Calculated properties

With r²SCAN, we obtain for GeNb6Ta [#166] an absorption of a small sphere in water (400 to 700 nm) of 13 μm²/μm³ and an absorption of a small sphere in water (700 to 1350 nm) of 3.3 μm²/μm³. Calculations on ReS2O9Cl [P-1] with r²SCAN+rVV10 yield an electrons per atom (filled shells, O 2p) of 4.7 and a band centre from the valence band top (filled shells, O 2p) of -2.73 eV. Calculations on HfRhScZr [#99] with r²SCAN yield a colour CIELAB (L*) of 79, a colour CIELAB (a*) of -1, a colour CIELAB (b*) of 7 and a colour CIELAB (C*) of 7. Calculations on AlMn2Zn [#123] with r²SCAN yield a field gradient Vzz (Mn) of 3.41 ×10²¹ V/m², a field gradient's asymmetry (Mn) of 0.12, a quadrupole coupling size (Mn) of 27.2 MHz, a highest NQR line (Mn) of 8.14 MHz, a field gradient Vzz (Zn) of -3.57 ×10²¹ V/m² and a field gradient's asymmetry (Zn) of 0.00. With r²SCAN, we obtain for BeO2Rb2 [#12] (remark: elastically unstable) an elastic constant (C46) of -2.5 GPa. Calculations on Ag2Au3Mg4 [#12] with r²SCAN yield a permittivity at 633 nm (ε1) of -14 and a permittivity at 633 nm (ε2) of 11. Calculations on C11H7NO6 [P-1] with HSE06 yield a computed least direct gap of 2.97 eV and a computed band gap with spin-orbit coupling of 2.93 eV. Calculations on Sr2CdRhO6 [P21/c] with r²SCAN yield an electrons per atom (filled shells, Cd 4d) of 9.9, a band centre from the valence band top (filled shells, Cd 4d) of -6.60 eV, an electrons per atom (filled shells, Rh 4d) of 6.4, a band centre from the valence band top (filled shells, Rh 4d) of -4.57 eV, an electrons per atom (filled shells, O 2p) of 5.1 and a band centre from the valence band top (filled shells, O 2p) of -1.91 eV.